- ordered In2S2Te0.5Se0.5 (Imm2), +1.5% shear deformation between [010] and [001]: DFT (PBEsol) static k value 9
- PbIrV (F-43m): DFT (PBEsol) (remark: doubtful) static k value 55
- Al2Cd4AsPN8 (Pm): r2SCAN meta-GGA (remark: doubtful) static k value 11
- MgSnSeO6 (P312): r2SCAN meta-GGA static k value 11
- Al3GaYN5 (Imm2): DFT (PBEsol) static k value 11
- TiAg2Rb2Se4 (C222): r2SCAN meta-GGA static k value 9
- Sc5Y3Sr4O16 (Pm): r2SCAN meta-GGA static k value 20
- Ca4GeS5 (I4), at 2 GPa: r2SCAN meta-GGA static k value 27
- Cs2Li2HfSe4 (C222): DFT (PBEsol) static k value 9
- YBiF6 (Fm-3m): r²SCAN+D3(BJ)-ATM static k value 7
- chalcopyrite zinc germanium phosphide (I-42d), +2.25% shear deformation between [100] and [001]: r2SCAN meta-GGA static k value 12 [observed: unstrained ZnGeP2 (chalcopyrite, I-42d): static permittivity 11.48]
- MgZn3O2S2 (C2): DFT (PBEsol) static k value 10
- ordered CsYMg0.5Zn0.5Se3 (Amm2): DFT (PBEsol) static k value 12
- AuAsO2 (P21/m): DFT (PBEsol) (remark: doubtful) static k value 28
- K3GeSe3 (C2/m), -3.6% (010) biaxial strain: r2SCAN meta-GGA static k value 8
- Al2BiSbO8 (Immm): SOGGA11 (remark: doubtful) static k value 13
- TiCsO6I (P312), -3% (0001) biaxial strain: DFT (PBEsol) static k value 10
- CaHe2TiF6 (Fm-3m): DFT (PBEsol) static k value 6
- BeZnSi2As4 (I-4): DFT (PBEsol) (remark: doubtful) static k value 13
- SrSc2HfO6 (R-3): r2SCAN meta-GGA static k value 14
- Zr2NaN3 (P-3m1): r2SCAN meta-GGA static k value 37
- Zn3CdMg2S6 (P3m1): r2SCAN meta-GGA static k value 8
- AgAl3Sb2Te2 (P-4m2): DFT (PBEsol) (remark: doubtful) static k value 12
- Na2SiSeO6 (R3), +1.5% (11-20) biaxial strain: DFT (PBEsol) static k value 8
- GaInSrSe4 (I222): r²SCAN+D4 static k value 11
- Rb2SCl6 (Fm-3m), -0.5% strain applied along the [111] axis: DFT (PBEsol) static k value 8
- ordered Cd0.5Mg0.5S0.5Se0.5 (R3m), -0.75% (0001) biaxial strain: r2SCAN meta-GGA static k value 8
- PNO (I212121), +1.6% uniaxial strain along [100], other dimensions held: r²SCAN+D4 static k value 6
- ScKSTe (R3m): DFT (PBEsol) (remark: doubtful) static k value 17
- rock-salt CaO (Fm-3m), +1.6% uniaxial strain along [110]: DFT-LDA static k value 15 [observed: unstrained CaO (Fm-3m): static permittivity 11.8 (283 K, at 2 MHz)]
- Zn2AlGaP2O2 (Pc): DFT (PBEsol) (remark: doubtful) static k value 13
- Sr2Ag3NaS4 (Cm): r2SCAN meta-GGA static k value 13